Computed values

* magnesium mercury sulfide MgHg2S3 (space group Imm2, No. 44), (010) face, thickness t = 18.4 Å: HISS electron affinity 4.76 eV
* ilmenite-type SnTiO3 (space group R-3), sheet, 1 layer: MS2 electron affinity 3.22 eV
* Sn3S2Se4, sheet: DFT (LDA) electron affinity 5.46 eV
* indium gallium antimonide InGaSb2 (space group Pmn2_1, No. 31), (110) face, thickness t = 8.7 Å: DFT-PBEsol electron affinity 4.14 eV
* SnPb4SSe4 (100) (space group I4/m, No. 87), thickness t = 9.5 Å: MS-B86bl electron affinity 3.44 eV
* copper iron aluminum oxide Cu2FeAlO4 (space group P-3m1, No. 164), (11-20) face, thickness t = 7.0 Å: r²SCAN+rVV10 electron affinity 4.44 eV
* tin fluoride SnF3 (space group Fm-3m, No. 225), (001) face, thickness t = 4.3 Å: HSEsol electron affinity 4.42 eV
* Mo2SSe2Te (space group Cm, No. 8), 2D form, 3-layer slab: HISS (remark: doubtful) electron affinity 3.48 eV
* cesium thallium chloride Cs2Tl3Cl5 (space group C2/m, No. 12), (100) face, thickness t = 20.0 Å: HISS electron affinity 2.01 eV
* YBa2O3F (100) (space group P4/nmm, No. 129), thickness t = 8.7 Å: DFT-PBEsol electron affinity 1.02 eV
* SnGe3Se3Te (11-20) (space group R3m, No. 160), thickness t = 6.1 Å: DFT-r2SCAN electron affinity 4.24 eV
* ZrP2O6F2, H substituting for F in a sheet, 1 in 6: DFT-PBEsol (remark: doubtful) electron affinity 3.19 eV
* sodium copper trifluoride (NaCuF3) (space group Pnma, No. 62), (001) face, thickness t = 8.1 Å: DFT-HSE06 electron affinity 4.00 eV
* zinc oxide (ZnO) (space group Pnma, No. 62), (001) face, thickness t = 10.4 Å: HLE16 electron affinity 3.86 eV [observed: ZnO (wurtzite, P63mc): electron affinity = 4.35 eV]
* cadmium mercury telluride CdHg4Te5 (space group I-4m2, No. 119), (100) face, thickness t = 6.9 Å: DFT-PBEsol electron affinity 4.14 eV
* InAl3P2As2 (space group Cm), (010) surface, 10.0 Å film: DFT-HSE06 electron affinity 4.27 eV
* TiGeO4 (100) (space group I-4m2, No. 119), thickness t = 9.3 Å: DFT-PBEsol electron affinity 4.51 eV
* barium tin telluride BaSn2Te3 (space group P-3m1, No. 164), (11-20) face, thickness t = 9.2 Å: mBEEF electron affinity 2.93 eV
* intermetallic K2NaBi (10-10) (space group P6_3/mmc, No. 194), thickness t = 9.8 Å: DFT-HSE06 electron affinity 2.33 eV
* Ga4CdSb4S (11-20) (space group R3m, No. 160), thickness t = 6.4 Å: DFT-r2SCAN electron affinity 4.43 eV
* Sc2Te3 (space group P21/m), (010) surface, 10.1 Å film: DFT-r2SCAN electron affinity 4.47 eV
* magnesium cadmium telluride MgCdTe2 (space group R3m, No. 160), (11-20) face, thickness t = 11.4 Å: DFT-r2SCAN electron affinity 3.48 eV
* HgBiAs (space group P3m1), (11-20) surface, 6.1 Å film: DFT (LDA) electron affinity 4.16 eV
* Li2PbGeS3Se (space group Cm), (010) surface, 18.4 Å film: DFT-PBEsol electron affinity 3.17 eV